DFT results

We ran r2SCAN meta-GGA on an extra S atom in amorphous Ti37Al27C36 (in one cell, at the highest saddle of the easiest endless path, with nearby atoms Al 2.24, Al 2.25, Al 2.35, Ti 3.14, Ti 3.14, Ti 3.28 Å away) (remark: a learned potential made the glass) and found that its imaginary wavenumber of S with the host held fixed, lowest of its three modes is 69 cm^-1, its middle of the three S normal-mode frequencies in a rigid host is 290 cm^-1 and its vibration frequency of the stiffest of the three sulfur modes in a static host is 352 cm^-1.